First-principles data

Within DFT (LDA), an intermetallic Pd2ZnIn(110) slab (space group Fm-3m) (film thickness 11.1 Å) is found to have a work function of 4.89 eV. A (10-10)-oriented surface of lanthanum palladium tin germanide (La3PdSn3Ge2) (space group P-62m) (film thickness 19.8 Å) was studied in DFT-PBEsol, where its work function equals 2.69 eV. Within DFT (r2SCAN), the (110) surface of Sc2AgGa (space group P4/mmm) (4.7 Å film) is found to have a work function of 3.83 eV. a Hf2CBi(11-20) slab (space group P6_3/mmc) (film thickness 8.5 Å) was studied in SOGGA, where its work function equals 4.03 eV. Within DFT-PBEsol, an intermetallic MgAgCuIn(110) slab (space group F-43m) (film thickness 6.9 Å) (remark: doubtful: the cells may differ in a second way, such as a distortion that only some of them made, so their differences needn't come from the stated change) is found to have a work function of 4.31 eV. Within HSE12s, a (110)-oriented surface of barium iridium gold germanide (Ba2IrAuGe) (space group P4/nmm) (film thickness 4.3 Å) is found to have a work function of 2.92 eV. A (110)-oriented surface of chromium molybdenum arsenide (CrMoAs2) (space group Pmc2_1) (film thickness 11.6 Å) was studied in DFT (r2SCAN) (remark: doubtful), where its work function equals 4.96 eV. The (110) surface of ScNiAl4 (space group P21/m) (11.4 Å film) was studied in DFT (r2SCAN), where its work function equals 4.10 eV. an intermetallic Pt5NiCu6(001) slab (space group Immm) (film thickness 5.7 Å) was studied in DFT-PBEsol, where its work function equals 5.36 eV. Within hybrid DFT (HSE06), an intermetallic PtPd5(11-20) slab (space group P-6m2) (film thickness 5.4 Å) is found to have a work function of 5.21 eV. The (110) surface of Ti3MoSi4 (space group Cmc21) (11.7 Å film) was studied in DFT (r2SCAN), where its work function equals 4.62 eV. A (101)-oriented surface of titanium niobium germanide (TiNb4Ge3) (space group I4/mcm) (film thickness 11.2 Å) was studied in HSE12s, where its work function equals 4.10 eV. Within vdW-DF-cx, the (010) surface of NbSi2C3 (space group Imm2) (9.7 Å film) is found to have a work function of 5.51 eV. Within DFT (r2SCAN), an intermetallic Cu7In6(10-11) slab (space group R-3m) (film thickness 8.9 Å) is found to have a work function of 4.25 eV. The (11-20) surface of HfTiN (space group P3m1) (6.2 Å film) was studied in DFT (r2SCAN), where its work function equals 3.17 eV. Within WC, a (10-10) film of K2AlF6 (about 10 Å thick (on the ordered crystal's own axes)) (remark: doubtful) is found to have a work function of 7.35 eV. an intermetallic Rh2PdSn(100) slab (space group I4/mmm) (film thickness 4.1 Å) was studied in DFT (r2SCAN), where its work function equals 4.82 eV. Within DFT-PBEsol, the (001) surface of FeCo3Ge (space group Cmcm) (4.0 Å film) is found to have a work function of 4.81 eV. Within DFT (r2SCAN), a (100) surface slab of intermetallic Mg3Pt7 (around 14 Å thick, {110} surface in the parent cubic setting) is found to have a work function of 4.11 eV. Within DFT (LDA), a two-dimensional structure of niobium selenide (Nb3Se2) (space group I4/mmm) (2-layer) is found to have a work function of 4.17 eV. A (001) surface slab of zirconium tungsten silicide (ZrWSi) (thickness t ≈ 8 Å (ordered-cell indices), Hf substitution at the outermost Zr sites) was studied in DFT (r2SCAN), where its work function equals 4.35 eV. an intermetallic Sc2Pd2Sn(100) slab (space group P4/mbm) (film thickness 11.2 Å) was studied in MS1, where its work function equals 3.33 eV. an intermetallic TiFePt2(100) slab (space group I4/mmm) (film thickness 7.7 Å) was studied in DFT-PBEsol (remark: doubtful), where its work function equals 4.73 eV. Within HISS, a Hf4GeC2Bi(11-20) slab (space group P-6m2) (film thickness 6.7 Å) is found to have a work function of 3.73 eV. A (110) film of YPdNiIn (about 9 Å thick, with Tl for the outermost In) was studied in DFT-PBEsol, where its work function equals 3.52 eV. Within DFT-PBEsol, the (101) surface of Sc3ZnAl2 (space group P4/mmm) (12.5 Å film) is found to have a work function of 3.68 eV. Within DFT (r2SCAN), an intermetallic LaIrIn2(001) slab (space group Cmcm) (film thickness 8.1 Å) is found to have a work function of 3.82 eV. an intermetallic BaSrPtZn(11-20) slab (space group R3m) (film thickness 4.4 Å) was studied in DFT-PBEsol, where its work function equals 2.60 eV. Within hybrid DFT (HSE06), a Ba2La4Sb3O2(101) slab (space group I4/mmm) (film thickness 9.7 Å) is found to have a work function of 2.47 eV. Within r2SCAN+SOC, an intermetallic Rh5Pt4(001) slab (space group I4/mmm) (film thickness 7.7 Å) is found to have a work function of 5.36 eV. Within hybrid DFT (HSE06), an intermetallic Mn5Co(100) slab (space group Cmmm) (film thickness 3.5 Å) is found to have a work function of 3.41 eV. The (001) surface of La3GeS2 (space group Immm) (18.8 Å film) was studied in hybrid DFT (HSE06), where its work function equals 2.04 eV.